Calculated properties

| crystal | space group | system | method | lowest zone-centre optic mode frequency (negative when imaginary) [cm⁻¹] |
|---|---|---|---|---|
| Ti5Pd | #65 | - | DFT-PBEsol | 72.69 |
| CH4 | #15 | pressurized to 8 GPa | rVV10 | 150.4 |